According to HSE, strontium replacing zirconium in t-ZrO2 has a distance from the Sr atom to its nearest neighbour, O (charge 0) of 2.35 Å, a displacement of the Sr atom from the lattice site (charge 0) of 0.08 Å, a distance from the Sr atom to its nearest neighbour, O (charge -2) of 2.36 Å and a displacement of the Sr atom from the lattice site (charge -2) of 0.00 Å.